When Hf2 Mo3 N6 W1 (space group #156) (under an applied pressure of 6 GPa) is calculated with r²SCAN, the lattice constant a is 2.905 Å, the lattice constant c is 17.11 Å, the density is 12.12 g/cm³, the mean distance to the nearest neighbour is 2.192 Å, the shortest distance from W to its first shell of neighbours is 2.180 Å and the longest distance from W to its first shell of neighbours is 2.191 Å.
We ran GGA-PBEsol on I1 Mg1 P1 Zn1 (space group #156) (under an applied pressure of 8 GPa) (remark: without LO-TO splitting) and found that its top optical phonon is 460 cm-1.
When In2 N4 Sc1 Y1 (space group #166) (-1.5% axial strain in the [11-20] direction) is calculated with r²SCAN, the lowest optical phonon at the zone centre (negative if imaginary) is 84.08 cm⁻¹, the mean electronic relative permittivity is 7.998 and the long-wavelength refractive index (mean over directions) is 2.828.
We ran r²SCAN on Al1 Ga1 In2 Sb4 (space group #25) and found that its volume is 31.9 Å³/atom.
When Zn2GaAl3O8 (space group Cm) (+3% uniaxial strain along [010]) is calculated with GGA-PBEsol (remark: doubtful), the hole mass (harmonic mean over directions) is 1.468 m_e.
We ran GGA-PBE on Co1 Mn2 Ni1 (space group #47) (under biaxial strain of +1.5% in the (100) plane) (remark: doubtful) and found that its net moment is 0.29 μB/atom.
We ran PET-OMat-S (machine-learned potential) on Mg1 Pb2 S1 Se2 (space group #164) (remark: without LO-TO splitting) and found that its top optical phonon is 246 cm-1.
We ran GGA-PBEsol on Hf1 N4 Ta1 Ti2 (space group #156) and found that its calculated band gap is 0.00 eV.
We ran PBE+D3 on Ga6Se5S (space group Cm) (remark: doubtful: it includes the strain energy of another functional's geometry) and found that its energy of formation is -0.62 eV/atom.
When Ga2 Lu1 Pt1 (space group #123) is calculated with vdW-DF-cx (remark: doubtful: it includes the strain energy of another functional's geometry), the energy of formation is -0.70 eV/atom.
We ran HSE on Al1 Ge2 S5 Sb1 (space group #156) and found that its calculated band gap is 0.68 eV.
When Fe2CoNi (space group P4/mmm) is calculated with DFT-LDA, the net moment is 1.90 μB/atom.